First-principles data

Within DFT-PBEsol, a LaCr2Th2N6(101) slab (I4/mmm, tetragonal) is found to have a surface energy of 1.39 J m⁻². The (32-51) surface of V3Tc3MnRu (R-3m) was studied in r2SCAN+rVV10, where its surface energy equals 3.52 J m⁻². Within r2SCAN+rVV10, the (110) surface of clinoenstatite (MgSiO3) (P21/c) is found to have a surface energy of 1.28 J m⁻². Within DFT-r2SCAN, an Al2CO(100) slab (Pna2_1, orthorhombic) is found to have a surface energy of 1.90 J m⁻². Within DFT-r2SCAN, the (114) surface of BaNi2N2 (I4/mcm) is found to have a surface energy of 0.73 J m⁻². a TaVC(0001) slab (P3m1, trigonal) was studied in DFT-r2SCAN, where its surface energy equals 2.88 J m⁻². a Cs2SbCl6(112) slab (I4_1/amd, tetragonal) was studied in DFT-r2SCAN, where its surface energy equals 0.09 J m⁻². a CrB-type NiB(010) slab (nonmagnetic calculation) was studied in DFT-r2SCAN, where its surface energy equals 1.96 J m⁻².